{"compound": "Mn3FeGe2F12", "space_group": "C2", "method": "LDA+U", "net moment [μB/atom]": 1.06}